ωB97M-V//ωB97X-D3(BJ) gives gaseous SnFBr3 (name: tribromofluorotin) (remark: not checked against measurements) an IE_v of 11.28 eV, an adiabatic ionisation potential (AIP) of 10.64 eV, an electron affinity at the fixed neutral geometry of 1.48 eV, an adiabatic electron affinity (EA_a) of 2.62 eV and a vertical detachment energy of the anion of 3.52 eV.

ωB97M-V//ωB97X-D3(BJ) gives gaseous Zr(OMe)4(CO) (name: carbonyltetramethoxozirconium) (remark: not checked against measurements) an IE_v of 9.56 eV, an adiabatic ionisation potential (AIP) of 8.60 eV, an adiabatic electron affinity (EA_a) of 0.34 eV and a vertical detachment energy of the anion of 1.66 eV.

CCSD(T)//ωB97X-D3(BJ) predicts that gaseous W(NtBu) (name: (tert-butylimido)tungsten) (remark: not checked against measurements) has an IE_v of 6.71 eV, an adiabatic ionisation potential (AIP) of 6.69 eV, an electron affinity at the fixed neutral geometry of 0.45 eV and an adiabatic electron affinity (EA_a) of 0.58 eV.

ωB97M-V//ωB97X-D3(BJ) gives gaseous Ir(thd) (name: (2,2,6,6-tetramethyl-3,5-heptanedionato)iridium) (remark: not checked against measurements) an IE_v of 6.60 eV, an adiabatic ionisation potential (AIP) of 6.58 eV and an electron affinity at the fixed neutral geometry of 0.25 eV.

CCSD(T)//ωB97X-D3(BJ) gives gaseous VO(OH)2 (name: dihydroxooxovanadium) (remark: not checked against measurements; a large triples correction) an IE_v of 8.88 eV and an adiabatic ionisation potential (AIP) of 8.65 eV.

ωB97M-V//ωB97X-D3(BJ) predicts that gaseous ZnH(NEtMe) (name: (ethylmethylamido)hydridozinc) (remark: not checked against measurements) has an IE_v of 7.65 eV and an adiabatic ionisation potential (AIP) of 7.44 eV.

PBE0-D3(BJ)//ωB97X-D3(BJ) gives gaseous C2F5COF (name: pentafluoropropionyl fluoride) an IE_v of 12.42 eV and an adiabatic ionisation potential (AIP) of 11.83 eV.

CCSD(T)//ωB97X-D3(BJ) gives gaseous CH2SiMe3 (name: trimethylsilylmethyl radical) (remark: not checked against measurements) an IE_v of 8.73 eV, an IE_ad (rearranged cation structure) of 6.52 eV, an electron affinity at the fixed neutral geometry of 0.58 eV and a vertical detachment energy of the anion of 1.19 eV.

PBE0-D3(BJ)//ωB97X-D3(BJ) gives gaseous SnCl2(NEt2) (name: dichloro(diethylamido)tin) (remark: not checked against measurements) an IE_v of 8.56 eV, an adiabatic ionization potential (cation consists of loosely bound fragments) of 6.13 eV, an electron affinity at the fixed neutral geometry of 2.33 eV, an adiabatic electron affinity (EA_a) of 2.90 eV and a vertical detachment energy of the anion of 3.49 eV.

ωB97M-V//ωB97X-D3(BJ) gives gaseous HfF4(OH2) (name: aquatetrafluorohafnium) (remark: not checked against measurements; probably too low, as the hole spreads too widely) an IE_v of 13.83 eV.

CCSD(T)//ωB97X-D3(BJ) predicts that gaseous SO2 (name: sulfur dioxide) has an IE_v of 12.51 eV and an adiabatic electron affinity (EA_a) of 1.11 eV.

B2GP-PLYP-D3(BJ)//ωB97X-D3(BJ) gives gaseous CuF (name: copper monofluoride) (remark: the double hybrid and the other functionals disagree) an IE_v of 11.10 eV.

CCSD(T)//ωB97X-D3(BJ) gives gaseous GaH (name: gallium monohydride) an IE_v of 8.51 eV.

CCSD(T)//ωB97X-D3(BJ) gives gaseous Se(vinyl)2 (name: divinylselenium) (remark: not checked against measurements) an IE_v of 8.24 eV and an adiabatic ionisation potential (AIP) of 7.99 eV.

B2GP-PLYP-D3(BJ)//ωB97X-D3(BJ) gives gaseous SnCl3(OEt) (name: trichloro(ethoxo)tin) (remark: not checked against measurements) an IE_v of 10.76 eV, an electron affinity at the fixed neutral geometry of 0.90 eV, an adiabatic electron affinity (EA_a) of 2.22 eV and a vertical detachment energy of the anion of 3.48 eV.

r2SCAN-D4//ωB97X-D3(BJ) gives gaseous NH2Br (name: bromoamine) (remark: this method's mean absolute error is over its lab check's limit) an IE_v of 9.80 eV.